First-principles data

Formula	System	Method	Remark	Turning-point distance for a collision energy of 1 eV [Å]	Turning-point distance for a collision energy of 3 eV [Å]	Turning-point distance for a collision energy of 10 eV [Å]	Turning-point distance for a collision energy of 30 eV [Å]	Turning-point distance for a collision energy of 100 eV [Å]
pair of neutral Re and Os atoms in vacuum	lowest state found, head-on (180° c.m. scattering), c.m. energies	scalar-relativistic LDA	not checked against measurements; lacks spin-orbit coupling, which matters here	1.652	1.619	1.534	1.398	1.196
pair of neutral Lu and Ta atoms in vacuum	lowest state found, head-on (180° c.m. scattering), c.m. energies	scalar-relativistic LDA	not checked against measurements; lacks spin-orbit coupling, which matters here	1.839	1.761	1.608	1.422	1.181